Simulation summary

Formula, Symmetry, Functional, Volume [Å³/atom]
TiSiC2, R3m, PET-OMAD-S (machine-learned potential), 12
BiPSe4, Cmcm, r²SCAN, 31